Simulation summary

1. reaction CH2C* → CH2* + C* on Si-terminated hexagonal MoSi2(10-11): harmonic transition-state theory on optB88-vdW//rev-vdW-DF2 (remark: the same calculation in rev-vdW-DF2 missed its lab check on barriers; no saddle was found on the path) log10 of the forward rate constant in s⁻¹ (200 °C) -2.5, log10 of the forward rate constant in s⁻¹ (300 °C) 0.4, log10 of the forward rate constant in s⁻¹ (400 °C) 2.4, log10 of the backward rate constant in s⁻¹ (300 °C, per site at unit coverages) 0.7
2. reaction H2* + Cl* → HCl* + H* on Ir(111) precovered with 5.8 I per nm², supercell area of 1.03 nm²: harmonic transition-state theory on r2SCAN+rVV10//rev-vdW-DF2 (remark: the same calculation in rev-vdW-DF2 missed its lab check on clean surfaces' barriers; an adsorbed state may be short-lived; only a state on top of the layer, and a chemisorbed one may have been missed) log10 of the forward rate constant in s⁻¹ (200 °C, per site at unit coverages) 5.1, log10 of the forward rate constant in s⁻¹ (300 °C, per site at unit coverages) 6.0, log10 of the forward rate constant in s⁻¹ (400 °C, per site at unit coverages) 6.6
3. reaction Ru(cymene)* → Ru* + cymene* on Ru(10-15), cymene: p-cymene: harmonic transition-state theory on r2SCAN+rVV10//rev-vdW-DF2 (remark: the same calculation in rev-vdW-DF2 missed its lab check on barriers; DFT didn't follow the whole path; an earlier saddle may be higher) log10 of the forward rate constant in s⁻¹ (200 °C) -0.9, log10 of the forward rate constant in s⁻¹ (300 °C) 1.6, log10 of the forward rate constant in s⁻¹ (400 °C) 3.5, log10 of the backward rate constant in s⁻¹ (300 °C, per site at unit coverages) 3.5
4. the reaction MoCl5* + Si* → MoCl4* + SiCl* on Mo(110) precovered with 10.7 Si per nm², 1.12 nm² cell: harmonic transition-state theory on r2SCAN+rVV10//rev-vdW-DF2 (remark: the same calculation in rev-vdW-DF2 missed its lab check on clean surfaces' barriers; an adsorbed state may be short-lived; it may split as it lands; the saddle has no imaginary mode on a rigid slab; the barrier may be too low, as DFT didn't follow the whole path; DFT didn't follow the whole path; may be too fast, as any rise to the separated fragments isn't counted) log10 of the forward rate constant in s⁻¹ (200 °C, per site at unit coverages) -1.7, log10 of the forward rate constant in s⁻¹ (300 °C, per site at unit coverages) 0.6, log10 of the forward rate constant in s⁻¹ (400 °C, per site at unit coverages) 2.2
5. surface reaction Al(CH3CH(CH2)CH3)F2(ads) → AlF2(ads) + CH3CH(CH2)CH3(ads) on NiAl(110), Al/Ni-terminated: harmonic transition-state theory on RPBE//rev-vdW-DF2 log10 of the forward rate constant in s⁻¹ (200 °C) 3.1, log10 of the forward rate constant in s⁻¹ (300 °C) 4.8, log10 of the forward rate constant in s⁻¹ (400 °C) 6.0, log10 of the backward rate constant in s⁻¹ (300 °C, per site at unit coverages) 10.5, log10 of the reaction probability per collision from the gas (300 °C) -6.1
6. reaction Ni(CH3N(CH3)CH2CHN(CH3)CH3)* → Ni* + CH3N(CH3)CH2CHN(CH3)CH3* on Ni-terminated δ-Ni2Si(100) (axes b < a < c): harmonic transition-state theory on RPBE//rev-vdW-DF2 log10 of the forward rate constant in s⁻¹ (200 °C) 6.4, log10 of the forward rate constant in s⁻¹ (300 °C) 7.6, log10 of the forward rate constant in s⁻¹ (400 °C) 8.4, log10 of the backward rate constant in s⁻¹ (300 °C, per site at unit coverages) 8.5
7. N(CH3)2* → CH3NCH2* + H* on the Si-terminated TaSi2(10-12) surface: harmonic transition-state theory on r2SCAN+rVV10//rev-vdW-DF2 (remark: the same calculation in rev-vdW-DF2 missed its lab check on barriers) log10 of the forward rate constant in s⁻¹ (200 °C) -1.7, log10 of the forward rate constant in s⁻¹ (300 °C) 1.0, log10 of the forward rate constant in s⁻¹ (400 °C) 3.0, log10 of the backward rate constant in s⁻¹ (300 °C, per site at unit coverages) 2.0
8. RuF2_ads → RuF_ads + F_ads step on the Ru/Si-terminated surface of CsCl-type RuSi(110): harmonic transition-state theory on optB88-vdW//rev-vdW-DF2 (remark: the same calculation in rev-vdW-DF2 missed its lab check on barriers) log10 of the forward rate constant in s⁻¹ (200 °C) 9.5, log10 of the forward rate constant in s⁻¹ (300 °C) 10.2, log10 of the forward rate constant in s⁻¹ (400 °C) 10.7, log10 of the backward rate constant in s⁻¹ (300 °C, per site at unit coverages) 1.9
9. CHOH* → COH* + H* on the Al-terminated Al3Ta(110) surface: harmonic transition-state theory on RPBE//rev-vdW-DF2 log10 of the forward rate constant in s⁻¹ (200 °C) 4.9, log10 of the forward rate constant in s⁻¹ (300 °C) 6.5, log10 of the forward rate constant in s⁻¹ (400 °C) 7.7, log10 of the backward rate constant in s⁻¹ (300 °C, per site at unit coverages) 10.4
10. Ru(CH3)Cl(CO)3(a) + H(a) → RuCl(CO)3(a) + CH4(a) on RuAl(100) (Al-terminated): harmonic transition-state theory on RPBE//rev-vdW-DF2 log10 of the forward rate constant in s⁻¹ (200 °C, per site at unit coverages) 0.3, log10 of the forward rate constant in s⁻¹ (300 °C, per site at unit coverages) 2.5, log10 of the forward rate constant in s⁻¹ (400 °C, per site at unit coverages) 4.0, log10 of the backward rate constant in s⁻¹ (300 °C, per site at unit coverages) -7.7
11. the reaction SiC* → C* + Si* on Al-terminated Al3Ti(110): harmonic transition-state theory on RPBE//rev-vdW-DF2 log10 of the forward rate constant in s⁻¹ (200 °C) 1.9, log10 of the forward rate constant in s⁻¹ (300 °C) 3.8, log10 of the forward rate constant in s⁻¹ (400 °C) 5.2, log10 of the backward rate constant in s⁻¹ (300 °C, per site at unit coverages) 8.8
12. WCl5(a) + BH2(a) → WCl4(a) + BH2Cl(a) on a W(110) surface: harmonic transition-state theory on rev-vdW-DF2 (remark: this method missed its lab check on barriers; only an estimate, as no saddle converged) log10 of the forward rate constant in s⁻¹ (200 °C, per site at unit coverages) 9.6, log10 of the forward rate constant in s⁻¹ (300 °C, per site at unit coverages) 9.9, log10 of the forward rate constant in s⁻¹ (400 °C, per site at unit coverages) 10.1, log10 of the backward rate constant in s⁻¹ (300 °C, per site at unit coverages) 10.5
13. reaction Ti(CH3CH(CH3)O)4(NH3)* → Ti(CH3CH(CH3)O)3(NH3)* + CH3CH(CH3)O* on N/Ti-terminated TiN(100): harmonic transition-state theory on optB88-vdW//rev-vdW-DF2 (remark: the same calculation in rev-vdW-DF2 missed its lab check on barriers) log10 of the forward rate constant in s⁻¹ (200 °C) 1.7, log10 of the forward rate constant in s⁻¹ (300 °C) 3.6, log10 of the forward rate constant in s⁻¹ (400 °C) 4.9
14. reaction Rh(cod)(Cp)* → Rh(cod)* + (Cp)* on Rh(111) precovered with 10.2 H per nm², 1.57 nm² cell, cod: 1,5-cyclooctadiene: harmonic transition-state theory on r2SCAN+rVV10//rev-vdW-DF2 (remark: the same calculation in rev-vdW-DF2 missed its lab check on clean surfaces' barriers; the saddle is mainly another motion than the bond's breaking; the slab's lower magnetic state isn't used; may be too fast, as any rise to the separated fragments isn't counted) log10 of the forward rate constant in s⁻¹ (200 °C) 4.6, log10 of the forward rate constant in s⁻¹ (300 °C) 6.0, log10 of the forward rate constant in s⁻¹ (400 °C) 7.0
15. surface reaction PF2* → PF* + F* on the Si-terminated MnP-type RhSi(011) surface (axes b < a < c): harmonic transition-state theory on r2SCAN+rVV10//rev-vdW-DF2 (remark: the same calculation in rev-vdW-DF2 missed its lab check on barriers) log10 of the forward rate constant in s⁻¹ (200 °C) 8.7, log10 of the forward rate constant in s⁻¹ (300 °C) 9.4, log10 of the forward rate constant in s⁻¹ (400 °C) 9.9, log10 of the backward rate constant in s⁻¹ (300 °C, per site at unit coverages) -0.2
16. MoO2(NH)* dissociation to MoO(NH)* and O* on the Mo/N termination of β-Mo2N(001): harmonic transition-state theory on optB88-vdW//rev-vdW-DF2 (remark: the same calculation in rev-vdW-DF2 missed its lab check on barriers; the saddle has no imaginary mode on a rigid slab) log10 of the forward rate constant in s⁻¹ (200 °C) 3.3, log10 of the forward rate constant in s⁻¹ (300 °C) 5.0, log10 of the forward rate constant in s⁻¹ (400 °C) 6.2, log10 of the backward rate constant in s⁻¹ (300 °C, per site at unit coverages) 6.4